Calculated properties

| Crystal | Symmetry | System | Method | Remark | Surface energy [J m-2] |
|---|---|---|---|---|---|
| YbTl3 | Pm-3m, cubic | (100) facet | r2SCAN | - | 0.6 |
| Sc2MgSi2 | P4/mbm, tetragonal | (110) facet | r2SCAN | - | 1.6 |
| LaOsGe3 | I4mm | (100) surface | r2SCAN | - | 1.2 |
| TmRuPO | P4/nmm, tetragonal | (103) facet | r2SCAN | - | 1.5 |
| Ca2LaFe2GaO8 | Pm, monoclinic | (11-1) facet | r2SCAN | may be polar | 1.3 |
| cesium hydrogen sulfide | I4/m, tetragonal | (112) facet | r2SCAN | - | 0.2 |
| MnCo2Ga4 | P4/mmm, tetragonal | (312) facet | r2SCAN | - | 1.6 |
| trirutile zinc tantalate | - | (101) facet | r2SCAN+rVV10 | - | 1.5 |
| Zr2Ge | I4/mcm | (112) surface | PBEsol | - | 2.0 |
| MnIrSi | Pnma, orthorhombic | (102) facet | r2SCAN | - | 2.1 |
| Ga2TeSe2 | I41md, tetragonal | (101) facet | r2SCAN+rVV10 | may be polar | 0.6 |
| Zr6CI12 | R-3, rhombohedral | (0001) facet | r2SCAN | - | 0.1 |